{"formula": "diamond cubic elemental silicon", "sg": "Fd-3m, cubic", "case": "Te-S pair (Te_Si–S_Si), charge +1, spin 1/2, about Cs symmetry, nucleus: Si with 4 Si at 2.35 to 2.36 Å, 3.85 Å from the atom with the most spin, mean of 2 alike", "xc": "DD-PBE0 on HSE06 geometries", "remark": "probably depends on the cell's size; sensitive to the k-mesh; the isotropic part lacks core polarization", "²⁹Si isotropic hyperfine coupling constant [MHz]": -17.6, "²⁹Si anisotropic HFCC A_aniso (A∥ = A_iso + 2A_aniso) [MHz]": -0.56}
{"formula": "zinc-blende carborundum", "case": "C-C pair (C_Si–C_Si), 3C polytype, charge +1, spin 1/2, about Cs symmetry, nucleus: Si with 4 C at 1.87 to 1.90 Å, 1.9 Å from the atom with the most spin, mean of 2 alike", "xc": "HSE06", "remark": "the isotropic part lacks core polarization", "²⁹Si isotropic hyperfine coupling constant [MHz]": 31.9, "²⁹Si anisotropic HFCC A_aniso (A∥ = A_iso + 2A_aniso) [MHz]": 0.91}